Simulation summary

formula & space group & case & method & result \\
\hline
TaNb2MoCo8 & R3m & - & MACE-MPA-0 (machine-learned potential) & cell volume per atom 13 Å³/atom \\
Al6Te7 & P21/m, no. 11 & fixed Al6Se7 cell & GGA-PBEsol & electronic density of states near the Fermi level (within about 0.4 eV) 0.227 states/eV per atom \\